## adsorbate-free α-Al2O3(0001), ordered monolayer of the sulfonic acid C18H38O3S (R-SO3H → RSO3* + H*, R = octadecyl, H* on a surface anion), Γ = 2.56 molecules nm⁻², 1/cell
optB88-vdW on rev-vdW-DF2 geometries results
remark: not checked against measurements
grafting energy per molecule from the vapour onto the ungrafted surface (favourable when negative): -5.02 eV

## unmodified ruthenium (0001), ordered monolayer of the thiol C12H23F3S (R-SH → RS* + ½ H2, R = 12,12,12-trifluorododecyl), Γ = 4.54 molecules nm⁻², 2/cell
rev-vdW-DF2 results
remark: not checked against measurements
grafting energy per molecule from the vapour onto the ungrafted surface (favourable when negative): -3.11 eV
areal reaction energy ΔE/A (uncoated surface and gas as reference, ΔE < 0 favorable): -14.1 eV/nm²
WF of the uncoated surface: 5.34 eV

## bare W(110), ordered monolayer of the phosphonic acid C6H7O3P (R-PO(OH)2 → RPO3* + H2, R = phenyl), 4.72 molecules per nm², 2 per cell
BEEF-vdW on rev-vdW-DF2 geometries results
remark: not checked against measurements
grafting energy per molecule from the vapour onto the ungrafted surface (favourable when negative): -3.19 eV
WF of the uncoated surface: 5.06 eV

## bare Cu(100), ordered monolayer of the phosphonic acid C12H27O3P (R-PO(OH)2 → RPO3* + H2, R = dodecyl), 4.51 molecules per nm², 2 per cell
r2SCAN+rVV10 on rev-vdW-DF2 geometries results
remark: not checked against measurements
grafting energy per molecule from the vapour onto the ungrafted surface (favourable when negative): -2.34 eV
WF of the uncoated surface: 4.65 eV